Computed values

Task: estimate the r2SCAN result for AlBCu$_{2}$Se$_{4}$ in No. 82 (remark: signs depend on the cell's orientation).
Answer: electro-optic coefficient r$_{51}$ 0.81 pm/V, electro-optic coefficient r$_{13}$ 0.69 pm/V, electro-optic coefficient r$_{41}$ 0.47 pm/V and electro-optic coefficient r$_{63}$ -0.03 pm/V

Q: What does r2SCAN give for CuLuS$_{2}$ in No. 156 (remark: signs depend on the cell's orientation)?
A: The electro-optic coefficient r$_{33}$ is 3.21 pm/V, the electro-optic coefficient r$_{22}$ is -1.36 pm/V, the electro-optic coefficient r$_{51}$ is 0.31 pm/V and the electro-optic coefficient r$_{13}$ is -0.13 pm/V.

Task: estimate the r2SCAN result for Zn5TeSe4 in R3m (remark: signs depend on the cell's orientation).
Answer: electro-optic coefficient r$_{33}$ -3.20 pm/V, electro-optic coefficient r$_{22}$ 2.21 pm/V, electro-optic coefficient r$_{13}$ 1.44 pm/V and electro-optic coefficient r$_{51}$ 1.44 pm/V

Task: estimate the r2SCAN result for BiF$_{5}$Ge in No. 1 (remark: signs depend on the cell's orientation).
Answer: electro-optic coefficient r$_{52}$ -1.00 pm/V, electro-optic coefficient r$_{42}$ -0.66 pm/V, electro-optic coefficient r$_{23}$ -0.63 pm/V, electro-optic coefficient r$_{22}$ -0.54 pm/V, electro-optic coefficient r$_{43}$ 0.43 pm/V and electro-optic coefficient r$_{61}$ 0.35 pm/V